Computed values

* Sc4Y3LaO12 (space group Pm): r2SCAN Debye mean of the sound speeds 4.58 km/s, highest sound speed in any direction 7.93 km/s, lowest sound speed in any direction 3.80 km/s, acoustic impedance of a polycrystal 38.8 MRayl, least lattice thermal conductivity at 300 K by Cahill's model 1.28 W/(m K)
* scheelite zirconium germanate: r2SCAN Debye mean of the sound speeds 4.48 km/s, highest sound speed in any direction 8.54 km/s, lowest sound speed in any direction 3.63 km/s, acoustic impedance of a polycrystal 46.4 MRayl, least lattice thermal conductivity at 300 K by Cahill's model 1.39 W/(m K)
* TlMoO6P (space group Fddd): r2SCAN Debye mean of the sound speeds 2.24 km/s, highest sound speed in any direction 4.59 km/s, lowest sound speed in any direction 1.59 km/s, acoustic impedance of a polycrystal 19.9 MRayl, least lattice thermal conductivity at 300 K by Cahill's model 0.68 W/(m K)
* V2HfO6 (space group C2/m): r²SCAN+U Debye mean of the sound speeds 2.89 km/s, highest sound speed in any direction 7.38 km/s, lowest sound speed in any direction 1.77 km/s, acoustic impedance of a polycrystal 25.9 MRayl, least lattice thermal conductivity at 300 K by Cahill's model 0.94 W/(m K)